Li4HfS4 in I-42m by DFT-r2SCAN -> bulk modulus 26 GPa
tantalum copper telluride TaCuTe5 in Cmcm by rVV10 -> bulk modulus 30 GPa
Sc3Cu4 in I4/mmm by SevenNet-0 (machine-learned potential) -> bulk modulus 99 GPa
chromium arsenide CrAs2 in Cmc21 by PET-OMat-S (machine-learned potential) -> bulk modulus 123 GPa
intermetallic Sc5Ni in P63/mmc by MACE-MPA-0 (machine-learned potential) -> bulk modulus 47 GPa
CoWSb2 in P63/mmc by DFT-PBEsol -> bulk modulus 160 GPa
L12 CoNi3 in Pm-3m by DFT-PBEsol (remark: doubtful: the cell is unstable against strain in DFT) -> bulk modulus 237 GPa
nickel thallium fluoride NiTl2F6 in P-3m1 by DFT-r2SCAN -> bulk modulus 33 GPa
intermetallic Rh5Cu3 in Cmmm, constrained to the Pt5Cu3 lattice by DFT-r2SCAN -> bulk modulus 155 GPa
lead molybdenum oxide PbMoO4 in I41/a, under 16 GPa by PET-MAD-S 1.6 (machine-learned potential) -> bulk modulus 137 GPa; vs experimental value: PbMoO4 (scheelite type, I41/a): bulk modulus 64 GPa (high-pressure unit-cell compression)
barium vanadium oxide BaV5O8 in P4/m by PET-MAD-S 1.6 (machine-learned potential) -> bulk modulus 192 GPa
HgMn2GeO6 in R3 by PET-OMat-S (machine-learned potential) -> bulk modulus 130 GPa
magnesium cadmium mercury sulfide MgCd2HgS4 in I-42m by DFT-PBEsol -> bulk modulus 60 GPa
Ge4Sn2S3Se3 in Cm by MACE-MPA-0 (machine-learned potential) (remark: doubtful: it relaxed to a cell whose proportions differ from the given one's by over 8%) -> bulk modulus 24 GPa
B4PAsSb2 in Amm2, at 1 GPa by MACE-MPA-0 (machine-learned potential) -> bulk modulus 141 GPa
Rb3CoH6 in Fm-3m by DFT-r2SCAN -> bulk modulus 26 GPa